According to harmonic transition-state theory on rev-vdW-DF2, the reaction Mo(C6H6)2* + O* → Mo(cyclo[CCHCHCHCHCH])(C6H6)* + OH* on Mo(110) (remark: this method missed its lab check on barriers) has a log10(kf/s⁻¹) at 200 °C, per site at unit coverages of -0.5, a log10(kf/s⁻¹) at 300 °C, per site at unit coverages of 1.8, a log10(kf/s⁻¹) at 400 °C, per site at unit coverages of 3.5 and a log₁₀(k_−1/s⁻¹), reverse step, per site with θ = 1 for each reacting adsorbate, T = 300 °C of -19.8.
According to harmonic transition-state theory on RPBE//rev-vdW-DF2, AlCl2* dissociation to AlCl* + Cl* on the RhAl(110) surface exposing both Al and Rh has a log10 of the forward rate constant in s⁻¹ at 200 °C of 10.4, a log10 of the forward rate constant in s⁻¹ at 300 °C of 10.8, a log10 of the forward rate constant in s⁻¹ at 400 °C of 11.1 and a log₁₀(k_−1/s⁻¹), reverse step, per site with θ = 1 for each reacting adsorbate, T = 300 °C of 11.2.